Calculated properties

Nb2WMoCo8 (P3m1) / DFT (r2SCAN) (remark: doubtful: a missing or small moment may come from starting with too little spin, or none) / bulk modulus K 275 GPa